Computed values

The (0001) surface plane of ζ′-Au5Sn (terminated by Au2Sn over 3 Au) was studied in r²SCAN, where its work function φ equals 4.70 eV. A statistically disordered mixed crystal of ZrVxMn1−xP (x = 0.25) (Pnma, #62) was studied in r²SCAN, where its mean abs. μ_spin in Zr spheres equals 0.13 μ_B, its mean abs. μ_spin in Mn spheres equals 2.75 μ_B and its mean abs. μ_spin in V spheres equals 0.36 μ_B. Within r²SCAN, the (110) surface plane of La15GdO24 (C2, #5) (terminated by LaO2 over La3O4, from the bulk band edges) is found to have a conduction band minimum below the vacuum level of 0.43 eV. P on O's site in wurtzite ZnO (P63mc) was studied in r2SCAN with HSE06 band edges, where its full width at half maximum of the emission band at room temperature for hole capture at charge -1 equals 0.41 eV. A N substitutional on Se in AgBi2Se3Cl (P2_1/m, #11) (at (0.05, 0.25, 0.15) on a 2e lattice site) was studied in DD-RSH-CAM, where its charge-state transition level (-/0) referenced to the VBM equals 0.00 eV and its charge-state transition level (-/0) under the CBM equals 1.17 eV. A Sn antisite on the Se site in Zr3Sn2Se8 (C2/m, #12) (Wyckoff position 4i (0.11, 0, 0.4), at the chemical potential limit that most favours the defect) was studied in r2SCAN+rVV10 with HSE06 band edges (remark: further charges may be stable), where its formation energy with the Fermi level at midgap equals 2.51 eV. The (001) surface plane of vanadium(III) sulfide (V2S3) (P-1, #2) (terminated by half a layer of S over V, 2 S, 2 V, 2 S, V, 2 S and V) was studied in r²SCAN, where its work function φ equals 5.34 eV. Within r²SCAN, a dilute Pd solute in TiW7 (P4/mmm) (remark: it replaces W) is found to have an enthalpy of solution at saturation of 1.87 eV and a solute-induced volume change of -0.1 Å³ per solute atom.